First-principles data

cubic CaZrF₆ by r2SCAN + spin-orbit coupling => valence-band spin-orbit splitting ΔSO 0.032 eV, valence-band spin splitting 0.00 meV, spin-splitting parameter α of the valence band 0.00 eV Å, conduction-band split-off energy 0.099 eV, conduction band spin-splitting energy 0.00 meV
SrCa₄Se₅ [C2/m] by r2SCAN + spin-orbit coupling => valence-band spin-orbit splitting ΔSO 0.40 eV, valence-band spin splitting 0.00 meV, spin-splitting parameter α of the valence band 0.00 eV Å, conduction band spin-splitting energy 0.00 meV, spin-splitting coefficient αCB 0.00 eV Å
ScAlF6 [Fm-3m] by r2SCAN + spin-orbit coupling => valence-band spin-orbit splitting ΔSO 0.033 eV, valence-band spin splitting 0.00 meV, spin-splitting parameter α of the valence band 0.00 eV Å, conduction-band split-off energy 0.024 eV, conduction band spin-splitting energy 0.00 meV
Ge₇Si₉ [P1] by r2SCAN + spin-orbit coupling => valence-band spin-orbit splitting ΔSO 0.16 eV, valence-band spin splitting 0.00 meV, conduction band spin-splitting energy 0.00 meV